First-principles data

anatase TiO2 [I41/amd], Al replacing Ti (AlTi), chemical potentials referenced to the elemental phases
functional: rev-vdW-DF2 with HSE06 band edges
remark: not checked against measurements
defect formation energy at mid-gap: 1.88 eV
most stable charge state with the Fermi level at midgap: -1 e